When CdZnSeTe [#156] (using the MgZnSeTe cell parameters) is calculated with GGA-PBEsol, the lowest optical phonon at the zone centre (negative if imaginary) is 33.06 cm⁻¹. We ran GGA-PBE on Al4P2AsSb [#8] and found that its lowest optical phonon at the zone centre (negative if imaginary) is 64.27 cm⁻¹. When 2H delafossite AgAlO2 is calculated with GGA-PBE, the lowest optical phonon at the zone centre (negative if imaginary) is 51.66 cm⁻¹. When LiBPbO4 [#82] is calculated with SevenNet-0 (machine-learned potential), the lowest optical phonon at the zone centre (negative if imaginary) is 147.5 cm⁻¹. When rock-salt MgS [Fm-3m] (+2% biaxial strain in the (001) plane, other dimensions held) is calculated with LDA, the lowest optical phonon at the zone centre (negative if imaginary) is 208.5 cm⁻¹, the mean electronic relative permittivity is 5.511, the long-wavelength refractive index (mean over directions) is 2.348 and the birefringence (extraordinary less ordinary index) is -0.012. Experimentally, unstrained MgS (B1, Fm-3m) has a refractive index of 2.271 (at 589 nm). Experimentally, unstrained MgS (rock-salt, Fm-3m) has an electronic permittivity of 5.11. We ran PET-OMAD-S (machine-learned potential) on Pb2SeTe [#123] (uniaxial strain ∥ [110]: +0.75%) and found that its lowest optical phonon at the zone centre (negative if imaginary) is -39.09 cm⁻¹. When ScBN2 [#160] (using the InBN2 cell parameters) is calculated with GGA-PBE, the lowest optical phonon at the zone centre (negative if imaginary) is -119.9 cm⁻¹. We ran GGA-PBEsol on In4PAs3 [#8] and found that its lowest optical phonon at the zone centre (negative if imaginary) is 38.54 cm⁻¹. When In2NSb [P-4m2] is calculated with GGA-PBEsol, the lowest optical phonon at the zone centre (negative if imaginary) is 53.45 cm⁻¹. When SiGe [#69] is calculated with GGA-PBE, the lowest optical phonon at the zone centre (negative if imaginary) is 108.5 cm⁻¹. When ZrSi2CGe2 [#8] is calculated with PET-OMAD-S (machine-learned potential), the lowest optical phonon at the zone centre (negative if imaginary) is 86.31 cm⁻¹. We ran PBE+D3(BJ) on NbF5 [I4/m] and found that its lowest optical phonon at the zone centre (negative if imaginary) is -122.5 cm⁻¹ and its mean electronic relative permittivity is 2.422.